- chlorine at a Σ5 (001) twist boundary in body-centered cubic molybdenum, interstitial, 2.01 solute atoms/nm²: r2SCAN shortest Cl–Mo interatomic distance 2.35 Å, net atomic charge of the Cl solute from Bader analysis -0.99 e, additional expansion perpendicular to the boundary plane vs. the clean boundary 0.23 Å